Simulation summary

Formula; Symmetry; System; expt.; Method; Calculated bandgap [eV]
Ti-V-Bi compound Ti4VBi2; I4/mcm, #140; -; -; HSE06 hybrid DFT; 0.0
TiRh3; Pm-3m; -; band gap 0 eV (a metal, no gap); HSE06 hybrid DFT; 0.0
In5PAs4; I4/mmm; (100) surface, 6.0 Å film; -; HSE06 hybrid DFT; 0.0
Nb-Mo-Co compound NbMoCo4; P-3m1, #164; (10-10) face, 12.1 Å thick film; -; HSE06 hybrid DFT; 0.0
Ni3GeSe4; I-42m, #121; -; -; HISS; 0.0
Ga3Al2P3Sb2; Imm2, #44; -; -; HISS; 1.2
(100)-oriented beta-TiCu3 surface; -; 8.5 Å thick film; -; rev-vdW-DF2; 0.0
palladium copper arsenide (Pd7CuAs2); I4/mmm, #139; (100) face, 5.9 Å thick film; -; r2SCAN meta-GGA; 0.0
Fe8Co2Si; C2/m; -; -; r2SCAN+rVV10; 0.0
calcium zinc phosphide (CaZnP); C2/m, #12; (100) face, 9.6 Å thick film; -; DFT (PBEsol); 0.0
Mg-In-Al-Sn compound MgIn2AlSn2; Ibam, #72; -; -; r2SCAN+rVV10; 0.0
(001)-oriented Sb3Te2Se2 surface; C2/m, #12; 14.3 Å thick film; -; HSE06 hybrid DFT; 0.0